Calculated properties

* La2S3 (space group Pnma): r2SCAN enthalpy of formation -2.52 eV atom⁻¹ [experiment: formation enthalpy = -1287 kJ/mol, or -2.668 eV/atom (orthorhombic)]
* tetragonal magnesium iron gallium oxide MgFeGaO4 (space group P4122): HSE06 computed band gap 3.24 eV
* orthorhombic intermetallic AcPt2Al (space group Pnma), neutral Pt vacancy defect (VPt), Pt-rich: r2SCAN formation energy E_f 2.14 eV
* TbRuCu (space group Imma): r2SCAN+rVV10 (remark: 39% if the elements aren't told apart) proportion of the equilibrium particle surface occupied by the dominant facet type 21 %